First-principles data

crystal, theory, remark, result
Pnma NiSi(001) on Fm-3m NaCl(100), r2SCAN+rVV10, this method failed a lab check: work of separation, work of separation 0.35 J/m²
I4/mmm Pt2Si(101) on Im-3m Mo(110), r2SCAN+rVV10, -, work of separation 3.78 J/m²; shortest distance across 2.58 Å; contact potential 0.33 eV